DFT results

We ran r2SCAN meta-GGA on tungsten on the molybdenum site (next to 2 N) in Ta₃Mo₃CN₃ in P4mm (1 in 12) and found that its substitution energy is 0.30 eV.